- LiMnTe2 (I41/amd): DFT-r2SCAN volumetric mass density 5.40 g/cc, cohesive energy 3.04 eV atom⁻¹, electronic density of states at the Fermi level N(E_F) 0.204 per eV per atom
- CaMg3Se4 (P3m1, No. 156): DFT-HSE06 theoretical lowest direct bandgap 1.78 eV
- SrCoMnThO6 (P-1, No. 2): r2SCAN+U mean atomic volume 11.8 A^3/atom
- B8Se12S3I6 (P-6c2, No. 188): r2SCAN+rVV10 volumetric mass density 3.65 g/cc, energy above the convex hull of competing phases 34 meV atom⁻¹, cohesive energy 3.63 eV atom⁻¹
- K2AgBi (Cmcm, No. 63): DFT-HSE06 theoretical lowest direct bandgap 1.48 eV, volumetric mass density 4.48 g/cc, energy above the convex hull of competing phases -27 meV atom⁻¹
- Zn2I3Br (C2, No. 5): r2SCAN+rVV10 ΔE_f -0.75 eV atom⁻¹
- Cs2NiAs2 (Cmcm, No. 63): r2SCAN with spin-orbit coupling valence-band-edge spin splitting calculated with r²SCAN 0.000 meV, valence-band-edge Rashba constant calculated with r²SCAN 0.00 eV Å, r2SCAN spin splitting at the conduction band minimum 0.000 meV, CBM Rashba splitting parameter calculated with r²SCAN 0.00 eV Å, valence-band-edge valley splitting calculated with r²SCAN 0.000 meV
- CoSO4 (Cmcm): r2SCAN+U maximum local moment m_max 2.62 Bohr magnetons, μ_0M_s 0.00 T, magnetic energy difference ΔE = E_other − E_FM (lowest-energy other order) -7 meV per magnetic atom [experiment: ordered moment = 3.3 μB (CrVO4 type, for Co)]
- NaLi2BeAlS4 (Cc): r2SCANh ΔE_f -1.38 eV atom⁻¹
- Co5Pd (P4/mmm, No. 123): DFT-r2SCAN theoretical bandgap energy 0.00 eV
- thorium nitride bromide (ThNBr) (P63/mmc, No. 194), spin polarisation off: r2SCAN+rVV10 mean atomic volume 22.1 A^3/atom
- Li4MnGaAs3 (Pmmn, No. 59), transition: Néel: r2SCAN linear response linear-response Curie–Weiss temperature Θ_CW -2328 K, magnon bandwidth from linear-response theory 128 meV, magnon velocity from linear response 35.3 km s⁻¹